| Compound | Space group | System | Theory | Remark | Energy of formation [eV] |
|---|---|---|---|---|---|
| Y3MoC3 | Cmcm | neutral Vac_Mo center, 28-atom cell, chemical potentials of the pure elements | OFR2 | doubtful: it includes the strain energy of another functional's geometry | 5.23 |